Computed values

[HSE06] MgZn3Se4 (P-43m), C on Zn's site, an ordered alloy, with the pure elements as reservoirs (remark: not checked against measurements): formation energy ΔE_f with the Fermi level at the center of the bandgap = 6.77 eV, favored charge state for the Fermi level at the gap center = 1 e, formation energy at the VBM for charge state +2 = 4.46 eV, formation energy at the VBM for charge state +1 = 5.45 eV, formation energy at the VBM for charge state 0 = 7.14 eV, formation energy at the VBM for charge state -1 = 8.96 eV
[LAK ΔSCF on r²SCAN geometries] amorphous oxide of In and Ga in the atomic ratio 1:1, In atom (with a share of the trapped electrons; neighbours O at 2.11, 2.19 and 2.24 Å; nearest metal Ga at 2.62 Å; 1.77 Å from the defect) at an O vacancy holding one H (charge -1; as H on metal; the missing O was bonded to 2 In and 1 Ga; nearest metals Ga at 1.5 Å, In at 1.8 Å, In at 2.3 Å, Ga at 3.0 Å and Ga at 3.3 Å) (remark: not checked against measurements; a learned potential made the glass; it may ionize in a larger cell; metals trap two of the electrons, and in HSE06 such forms are almost never as stable as charge +1; without the cell's charged background, about 0.2 eV higher per unit of positive charge): XPS chemical shift ΔE_b of the In 3d level relative to its mean in the defect-free film = -0.33 eV
[RPBE//rev-vdW-DF2] reaction AlH3(N(CH3)3)* → AlH3* + N(CH3)3* on Al-terminated Al3Ti(110) precovered with 17.1 Al per nm², 1.4 nm² cell: barrier height from the adsorbed reactant to the transition state = 0.75 eV, energy of the activated complex relative to the reactant in the gas phase = 0.59 eV, transition-state destabilisation relative to the clean surface, both energies referenced to the gas (positive = less stable) = 0.76 eV
[r2SCAN] ZrSi₂ (zirconium disilicide) (No. 63), Ti incorporated on the Zr sublattice, rich limits set by the pure elements or spontaneous vacancies, ignoring other compounds (remark: not checked against measurements): solution energy of Ti under Zr-rich conditions, relative to bulk Ti = 0.22 eV, solution energy of Ti under Si-rich conditions, relative to bulk Ti = -1.36 eV
[optB88-vdW//rev-vdW-DF2] dissociation of adsorbed (CH₃)₃CNH₂ into adsorbed CH₃C(CH₂)(CH₃)NH₂ and H on C₆H₆-precovered Mo(110) (1.7 C₆H₆ per nm²), 1.75 nm² cell (remark: the same calculation in rev-vdW-DF2 missed its lab check on clean surfaces' barriers; the clean surface's cell may differ in width): transition-state destabilisation relative to the clean surface, both energies referenced to the gas (positive = less stable) = 0.12 eV
[HSE06 ΔSCF on r²SCAN+rVV10 geometries] bare GaAs(110), surface As atom (bonded to 3 Ga, and to Pt of the adsorbate; 0.2 Å below the adsorbate-free surface's top heavy atom) beside intact adsorbed Pt(MeCp)Me3, coverage 0.74 per nm² (remark: its lab check passed, but had no case like this; partly dissociated, with a bond stretched by over 18%): As 3d5/2 chemical shift referenced to the substrate's own As 3d5/2 line = 0.08 eV
[HISS] interstitial C near the interface of amorphous Al2O3 on amorphous InGa3Zn2O8, 0.8 Å into the amorphous InGa3Zn2O8 from interface 2, bonded to 1 Ga + 2 O at charge +2, bonded to 1 Ga + 1 In + 1 O at charge 0 (remark: one site in one model; includes a wider rearrangement of the stack; the same calculation in HSE06 missed its lab check): effective U for charge state +1 = -1.16 eV
[DD-PBE0 on HSE06 geometries] Si2N2O (Cmc21), Co on Si's site, charge -1, spin 2, about C1 symmetry, nucleus: Si with 1 O at 1.63 Å and 3 N at 1.68 to 1.73 Å, 3.01 Å from the atom with the most spin (remark: the isotropic part lacks core polarization): ²⁹Si a_iso = 2.11 MHz, ²⁹Si anisotropic HFCC A_aniso (A∥ = A_iso + 2A_aniso) = -0.35 MHz